| formula | space group | case | theory | CBM depth below vacuum [eV] |
|---|---|---|---|---|
| HfGeTe4 (110) | Cmc2_1, orthorhombic | thickness t = 3.8 Å | HSE06@PBE | 3.5 |
| c-Si (111) | - | 9.4-Å-thick slab passivated with hydrogen | GGA-PBEsol | 3.8 |
| GaAlN2 (11-20) | P3m1, trigonal | thickness t = 4.8 Å | GGA-PBEsol | 4.0 |
| SbTe (10-10) | P-3m1, trigonal | thickness t = 5.0 Å | GGA-PBEsol | 4.3 |
| SnGeSi | C2/m | (001) surface, 10.6 Å film, hydrogen-capped | GGA-PBE | 4.0 |
| CdMnBr2Cl2 | - | sheet | GGA-PBE | 4.2 |
| TiSiO4 (100) | Pmn2_1, orthorhombic | thickness t = 8.4 Å | GGA-PBEsol | 4.0 |
| BeCdZnSe3 (11-20) | P3m1, trigonal | thickness t = 7.9 Å | HSE06@PBE | 3.5 |